Simulation summary

r²SCAN+rVV10 run on hydroxylated α-Al2O3(0001), with 15.3 bridging OH per nm², reaction O-AlMe(OiPr)* + O3 → O-AlMe(OCMe2-OOOH)* (oxidant's insertion; following O-H* + AlMe2(OiPr) → O-AlMe(OiPr)* + CH4; the grafted Al is bonded to one O and one OH of the surface), 1.37 nm² cell (remark: not checked against measurements; a barrierless path may exist; a higher saddle may lie on the way; a lower path may exist; a spin crossing wasn't calculated; one determinant describes ozone poorly) finished: ΔETS with reactants at infinite separation as reference = -0.49 eV, barrier for the reverse reaction = 2.11 eV
optB88-vdW on rev-vdW-DF2 geometries run on clean Nb(110), ordered monolayer of the carboxylic acid C11H5F17O2 (R-COOH → RCOO* + ½ H2, R = 1H,1H,2H,2H-perfluorodecyl), 3.26 × 10¹⁴ molecules/cm², 1 per cell (remark: not checked against measurements; noisy by about 0.05 eV) finished: work function of the unfunctionalized surface = 4.70 eV